Calculated properties

DFT-PBEsol gives In2Te (C2/m, monoclinic) (-1.5% biaxial strain parallel to (001)) a density of states within about 0.2 eV of the Fermi level of 0.355 states/eV per atom, an energy relative to the unstrained cell of 3.187 meV/atom and a mean in-plane stress, positive in tension of -0.981 GPa.
DFT-r2SCAN gives Mn3Fe5 (R32, rhombohedral) a density of states within about 0.2 eV of the Fermi level of 0.671 states/eV per atom, a spin polarisation near the Fermi level of -55.32 % and a largest spin moment on one atom of 3.507 μB.
DFT-PBEsol gives Mg2YZn4 (I4/mmm, tetragonal) a density of states within about 0.2 eV of the Fermi level of 0.372 states/eV per atom, an elastic constant C11 of 151.1 GPa, an elastic constant C12 of 36.68 GPa, an elastic constant C13 of 32.02 GPa, an elastic constant C33 of 102.7 GPa and an elastic constant C44 of -3.44 GPa.
TPSS gives delta′-niobium(III) nitride (P6_3/mmc, hexagonal) a density of states within about 0.2 eV of the Fermi level of 0.202 states/eV per atom and a mean Fermi velocity of 4.395 10⁵ m/s.
r2SCAN-L predicts that NiCu2In (P4/mmm, tetragonal) has a density of states within about 0.2 eV of the Fermi level of 0.479 states/eV per atom and a mean Fermi velocity of 6.054 10⁵ m/s.
HSE12 predicts that ScZrCu6 (P4/mmm) has a density of states within about 0.2 eV of the Fermi level of 0.559 states/eV per atom.
DFT-r2SCAN predicts that Ir4Cu3 (R3, rhombohedral) (pressurized to 20 GPa) has a density of states within about 0.2 eV of the Fermi level of 0.846 states/eV per atom.
WC gives nickel ditelluride (NiTe2) (Pnnm, orthorhombic) a density of states within about 0.2 eV of the Fermi level of 0.580 states/eV per atom.
rSCAN gives MgScAg2 (Fm-3m) (on the lattice of MgScCu2) a density of states within about 0.2 eV of the Fermi level of 0.520 states/eV per atom and a mean Fermi velocity of 6.117 10⁵ m/s.
DFT-r2SCAN gives Nb3Au (Pm-3n) (+0.5% biaxial strain in the (110) plane) a density of states within about 0.2 eV of the Fermi level of 1.412 states/eV per atom, an energy relative to the unstrained cell of 0.731 meV/atom and a mean in-plane stress, positive in tension of 1.302 GPa.
BEEF-vdW gives HfTaCSb (P6_3mc, hexagonal) a density of states within about 0.2 eV of the Fermi level of 0.324 states/eV per atom.
optB88-vdW predicts that Ni2Cu3Al3 (P-62m) has a density of states within about 0.2 eV of the Fermi level of 0.298 states/eV per atom.
optB86b-vdW predicts that Zr2Sn (I4/mcm, tetragonal) has a density of states within about 0.2 eV of the Fermi level of 0.540 states/eV per atom.
GAM predicts that Ta2CrCo (Fm-3m, cubic) (cell parameters taken from Ta2CrRu) has a density of states within about 0.2 eV of the Fermi level of 0.775 states/eV per atom, a mean Fermi velocity of 2.525 10⁵ m/s, a spin polarisation near the Fermi level of 33.80 % and a largest spin moment on one atom of 1.373 μB.
DFT-PBEsol gives Cu2ZnSnSe3Te (Cm, monoclinic) a density of states within about 0.2 eV of the Fermi level of 0.087 states/eV per atom, a shear modulus (Hill average) of 24.22 GPa, a Young's modulus (Hill average) of 64.35 GPa, a Poisson's ratio (Hill average) of 0.329, a longitudinal speed of sound in a polycrystal of 4.021 km/s and a transverse speed of sound in a polycrystal of 2.032 km/s.
rev-vdW-DF2+SOC predicts that CuSnCl6 (R-3, rhombohedral) has a density of states within about 0.2 eV of the Fermi level of 0.638 states/eV per atom, a largest spin moment on one atom of 0.468 μB and a largest orbital moment on one atom, in size of 0.061 μB.